r2SCAN+rVV10 predicts that NbOI₂-structured monolayer NbOCl₂ (with -4% biaxial strain applied, after relaxing an initially polar structure) (remark: not checked against measurements; it has no polar well) has a lattice constant along the metal-oxygen chain axis of 3.711 Å, a lattice constant along the halogen-bridged axis of 6.413 Å, a thickness between its outer atomic planes of 3.95 Å, a metal dimerization (long minus short metal-metal distance across the halogen bridges) of 0.698 Å, a 2D stress along the metal-oxygen chain axis (positive if tensile) of -7.07 N/m and a 2D stress along the halogen-bridged axis (positive if tensile) of -3.28 N/m.

r2SCAN meta-GGA gives single-layer NbOI₂ with the NbOI₂ structure (at +2% strain along the metal-oxygen chain axis with the other axis held, relaxed from a polar start) (remark: not checked against measurements) a lattice constant along the metal-oxygen chain axis of 3.994 Å, a lattice constant along the halogen-bridged axis of 7.550 Å, a thickness between its outer atomic planes of 4.58 Å, a metal dimerization (long minus short metal-metal distance across the halogen bridges) of 1.272 Å, an in-plane 2D polarization of 185 pC/m and an effective charge of a metal atom over its polar displacement of 8.6 e.